AgPbBr$_3$ (space group Pm, no. 6) (+2.4% biaxial strain in the (001) plane, other dimensions held) was studied in MACE-MPA-0 (machine-learned potential), where its E$_{strain}$ equals 4.897 meV per atom and its mean in-plane normal stress in the tension-positive convention equals 0.766 GPa.
Sb$_2$Se$_2$Te (space group R$\bar{3}$m, no. 166) (-3% uniaxial strain along [11-20]) was studied in rVV10, where its E$_{strain}$ equals 4.844 meV per atom and its uniaxial stress (+ tensile, − compressive) equals -1.755 GPa.
Sr2GeO4 (space group I4/mmm) (+1.5% biaxial strain in the (001) plane) was studied in DFT-PBEsol, where its E$_{strain}$ equals 3.676 meV per atom and its mean in-plane normal stress in the tension-positive convention equals 3.177 GPa.
chalcopyrite cadmium tin arsenide (space group I$\bar{4}$2d, no. 122) (-1.5% biaxial strain in the (100) plane) was studied in DFT-PBEsol, where its E$_{strain}$ equals 2.717 meV per atom and its mean in-plane normal stress in the tension-positive convention equals -1.051 GPa.
Within DFT-r2SCAN, BeCdZn2S4 (space group R3m) (-3% biaxial strain in the (0001) plane) is found to have an E$_{strain}$ of 16.01 meV per atom and a mean in-plane normal stress in the tension-positive convention of -4.538 GPa.
Within DFT-PBEsol, chalcopyrite copper aluminum diselenide (-1% biaxial strain in the (100) plane) is found to have an E$_{strain}$ of 1.151 meV per atom and a mean in-plane normal stress in the tension-positive convention of -0.873 GPa.
Within PET-OMAD-S (machine-learned potential), AlB$_2$N$_3$ (space group P3m1, no. 156) (-1% biaxial strain in the (11-20) plane) is found to have an E$_{strain}$ of 3.232 meV per atom and a mean in-plane normal stress in the tension-positive convention of -7.156 GPa.
Li$_2$NaTaS$_4$ (space group P$\bar{4}$2m, no. 111) (+1.5% biaxial strain in the (001) plane) was studied in DFT-PBEsol, where its E$_{strain}$ equals 1.256 meV per atom and its mean in-plane normal stress in the tension-positive convention equals 0.418 GPa.
SrSi2-type barium disilicide (+2% biaxial strain in the (111) plane, other dimensions held) was studied in DFT-r2SCAN, where its E$_{strain}$ equals 8.813 meV per atom and its mean in-plane normal stress in the tension-positive convention equals 2.626 GPa.
In$_2$Al$_2$P$_3$As (space group P$\bar{4}$m2, no. 115) (+3% uniaxial strain along [110]) was studied in PBEsol+D3(BJ), where its E$_{strain}$ equals 4.422 meV per atom and its uniaxial stress (+ tensile, − compressive) equals 2.162 GPa.
bismuth indate (space group Pna2$_1$, no. 33) (+0.5% biaxial strain in the (010) plane) was studied in DFT-PBEsol, where its E$_{strain}$ equals 0.359 meV per atom and its mean in-plane normal stress in the tension-positive convention equals 0.812 GPa.
Within PET-OMAD-S (machine-learned potential), wurtzite beryllium oxide (space group P6$_3$mc, no. 186) (+5.4% shear strain between [0001] and [1-100]) is found to have an E$_{strain}$ of 7.933 meV per atom and a shear stress of 6.915 GPa.
Within PET-MAD-S 1.6 (machine-learned potential), NbCoMo4 (space group Cmm2) (+1.6% biaxial strain in the (001) plane) is found to have an E$_{strain}$ of 7.426 meV per atom and a mean in-plane normal stress in the tension-positive convention of 4.826 GPa.
Within DFT-PBEsol, Mg$_2$Zn$_3$CdS$_2$Se$_4$ (space group P1, no. 1) (-1.5% biaxial strain in the (100) plane) is found to have an E$_{strain}$ of 3.501 meV per atom and a mean in-plane normal stress in the tension-positive convention of -1.620 GPa.
Li$_4$NCl (space group R$\bar{3}$m, no. 166) (+1% biaxial strain in the (0001) plane) was studied in DFT-PBEsol, where its E$_{strain}$ equals 0.844 meV per atom and its mean in-plane normal stress in the tension-positive convention equals 1.101 GPa.
MgCdS$_2$ (space group R3m, no. 160) (+1.5% biaxial strain in the (0001) plane) was studied in DFT (LDA), where its E$_{strain}$ equals 3.226 meV per atom and its mean in-plane normal stress in the tension-positive convention equals 1.586 GPa.
Mg$_2$CdZnO$_4$ (space group R3m, no. 160) (+3% uniaxial strain along [0001]) was studied in DFT-PBEsol, where its E$_{strain}$ equals 6.938 meV per atom and its uniaxial stress (+ tensile, − compressive) equals 7.584 GPa.
Within SevenNet-0 (machine-learned potential), B19 WIr (space group Pmma, no. 51) (-2.25% biaxial strain in the (010) plane, other dimensions held) is found to have an E$_{strain}$ of 38.41 meV per atom and a mean in-plane normal stress in the tension-positive convention of -19.01 GPa.
Within PET-OMat-S (machine-learned potential), CdHg$_4$Se$_3$Te$_2$ (space group Imm2, no. 44) (-0.8% biaxial strain in the (001) plane) is found to have an E$_{strain}$ of 0.507 meV per atom and a mean in-plane normal stress in the tension-positive convention of -0.310 GPa.
Within PET-OMat-S (machine-learned potential), Y2PdAg (space group P4/mmm) (+1% biaxial strain in the (110) plane) is found to have an E$_{strain}$ of 1.646 meV per atom and a mean in-plane normal stress in the tension-positive convention of 1.109 GPa.
Within DFT-PBEsol, silver phosphate (space group P$\bar{3}$m1, no. 164) (+0.5% uniaxial strain along [11-20]) is found to have an E$_{strain}$ of 0.068 meV per atom and a uniaxial stress (+ tensile, − compressive) of 0.322 GPa.
cubic zinc selenide (+2% biaxial strain in the (110) plane, other dimensions held) was studied in DFT-PBEsol, where its E$_{strain}$ equals 7.663 meV per atom and its mean in-plane normal stress in the tension-positive convention equals 2.801 GPa.
platinum(II) sulfide (space group P4$_2$/mmc, no. 131) (-2.4% biaxial strain in the (110) plane, other dimensions held) was studied in optB86b-vdW, where its E$_{strain}$ equals 25.53 meV per atom and its mean in-plane normal stress in the tension-positive convention equals -9.505 GPa.
Within vdW-DF-C09, Ba$_2$ZrPbO$_6$ (space group Fm$\bar{3}$m, no. 225) (-1% uniaxial strain along [111]) is found to have an E$_{strain}$ of 0.897 meV per atom and a uniaxial stress (+ tensile, − compressive) of -1.895 GPa.
Al$_2$B$_6$N$_5$P$_3$ (space group P3m1, no. 156) (-1.5% biaxial strain in the (0001) plane) was studied in DFT-PBEsol, where its E$_{strain}$ equals 6.434 meV per atom and its mean in-plane normal stress in the tension-positive convention equals -7.682 GPa.
Within PET-MAD-S 1.6 (machine-learned potential), 3C-aluminum nitride (+4.5% uniaxial strain along [001]) is found to have an E$_{strain}$ of 14.36 meV per atom and a uniaxial stress (+ tensile, − compressive) of 10.25 GPa.
Within DFT-HSE06, Si$_4$GeSn$_3$ (space group Pmm2, no. 25) (+0.8% biaxial strain in the (010) plane) is found to have an E$_{strain}$ of 1.616 meV per atom and a mean in-plane normal stress in the tension-positive convention of 1.243 GPa.
Lu$_2$C$_3$N$_6$ (space group R$\bar{3}$c, no. 167) (+0.8% uniaxial strain along [1-100]) was studied in DFT-PBEsol, where its E$_{strain}$ equals 0.137 meV per atom and its uniaxial stress (+ tensile, − compressive) equals 0.367 GPa.
Within SevenNet-l3i5+D3(BJ) (machine-learned potential), alpha-magnesium chloride (+3.6% shear strain between [1-100] and [11-20]) is found to have an E$_{strain}$ of 2.435 meV per atom and a shear stress of 0.986 GPa.
Ta$_3$AlC$_2$ MAX phase (+1.5% uniaxial strain along [0001]) was studied in PET-OMAD-S (machine-learned potential), where its E$_{strain}$ equals 2.347 meV per atom and its uniaxial stress (+ tensile, − compressive) equals 3.971 GPa.
Within PET-OMat-S (machine-learned potential), BeCdSe2 (space group Cm) (-2.25% biaxial strain in the (010) plane) is found to have an E$_{strain}$ of 8.236 meV per atom and a mean in-plane normal stress in the tension-positive convention of -2.593 GPa.
cubic potassium tantalate (-2% uniaxial strain along [111]) was studied in DFT-r2SCAN, where its E$_{strain}$ equals 4.456 meV per atom and its uniaxial stress (+ tensile, − compressive) equals -5.611 GPa.